Si(110), with one H on each top Si atom, MoCl5 adsorbed, 1.25 nm² cell, gas at 10 Pa / transition-state theory on r2SCAN+rVV10 (remark: not checked against measurements) / log10 of the equilibrium fractional coverage by the intact molecule, ignoring reactions (250 °C) -8.8
clean ruthenium (0001) surface, tetrakis(dimethylamido)hafnium adsorbed on a full inhibitor layer of 1-hexene (bound by BuCHCH2 → C6H11* + ½ H2; 4.4 per nm²), less one molecule per cell,, 1.57 nm² slab cell, gas phase at 10 Pa / transition-state theory on optB88-vdW//r2SCAN+rVV10 (remark: not checked against measurements; with estimated vibrations) / log10 of the equilibrium fractional coverage by the intact molecule, ignoring reactions (250 °C) -3.0
clean tungsten (110) surface, tetraisopropoxohafnium adsorbed on a full inhibitor layer of aniline (bound by aniline → C6H6N* + ½ H2; 2.7 per nm²), 1.48 nm² slab cell, gas phase at 10 Pa / transition-state theory on optB88-vdW//r2SCAN+rVV10 (remark: not checked against measurements; with estimated vibrations) / log10 of the equilibrium fractional coverage by the intact molecule, ignoring reactions (250 °C) -1.3
amorphous HfO2 with 6.7 OH per nm², H2O adsorbed on a full inhibitor layer of HCOOH (bound by HCOOH + OH* → CHO2* + H2O; 6.7 per nm²), 1.19 nm² cell, gas at 10 Pa / transition-state theory on HSE06-D3(BJ)//r2SCAN+rVV10 (remark: r2SCAN+rVV10 missed its lab check on layers' densities and losses; one patch of a glass that a learned potential made) / log10 of the equilibrium fractional coverage by the intact molecule, ignoring reactions (250 °C) -6.8
bare TiN(100) slab, tris(cyclopentadienyl)lanthanum adsorbed on a full inhibitor layer of aniline (bound by aniline → C6H6N* + ½ H2; 4.5 per nm²), less one molecule per cell,, 1.78 nm² slab cell, gas phase at 10 Pa / transition-state theory on r2SCAN+rVV10 (remark: not checked against measurements; with estimated vibrations) / log10 of the equilibrium fractional coverage by the intact molecule, ignoring reactions (250 °C) -5.3
bare cubic-phase TaN(100) with a distortion, HfCl4 adsorbed on a full inhibitor layer of 3-hexyne (bound by hexyne → C6H9* + ½ H2; 3.2 per nm²), less one molecule per cell,, 1.54 nm² slab cell, gas phase at 10 Pa / transition-state theory on r2SCAN+rVV10 (remark: not checked against measurements; it binds more strongly between the inhibitors; its electronic state is in doubt; the ideal slab's distortion is peculiar to this cell; with estimated vibrations) / log10 of the equilibrium fractional coverage by the intact molecule, ignoring reactions (250 °C) -3.2
clean copper (111) surface, (benzene)(1,3-cyclohexadiene)ruthenium adsorbed, 0.88 nm² slab cell, gas phase at 10 Pa / transition-state theory on optB88-vdW//r2SCAN+rVV10 (remark: not checked against measurements) / log10 of the equilibrium fractional coverage by the intact molecule, ignoring reactions (250 °C) -6.0
a-SiO2 (4.1 OH/nm²), dicarbonyl(cyclopentadienyl)(ethyl)ruthenium adsorbed on a full inhibitor layer of bis(dimethylamino)dimethylsilane (bound by SiMe2(NMe2)2 + H* → SiC4H12N* + C2H7N; 2.1 per nm²), 1.45 nm² slab cell, gas phase at 10 Pa / transition-state theory on HSE06-D3(BJ)//r2SCAN+rVV10 (remark: not checked against measurements; one patch of a glass that a learned potential made; the slab has a lower form; with estimated vibrations) / log10 of the equilibrium fractional coverage by the intact molecule, ignoring reactions (250 °C) -7.1